We ran r2SCAN+U on piemontite (Ca₂MnAl₂Si₃O₁₂(OH)) and found that its E_form is -3.06 eV per atom.